monoclinic Cd2 Hg1 S1 Se2 Te1 Zn1 (Pm, no. 6) by r2SCAN+D3(BJ)+SOC -> atomic volume 27.3 Å³/atom
rhombohedral Al1 Lu1 S6 Y2 (R3, no. 146) by GGA-PBEsol -> atomic volume 22.0 Å³/atom